| Crystal | System | Functional | Remark | 0/-1 CTL referenced to the VBM of amorphous InGa3Zn2O8 [eV] |
|---|---|---|---|---|
| Hf-site In near the a-HfO2/a-InGa3Zn2O8 interface | within a-HfO2, 5.7 Å beyond interface 1, first shell of 7 O | HISS | one site in one model; a metastable level in HSE06; the same calculation in HSE06 missed its lab check | 1.59 |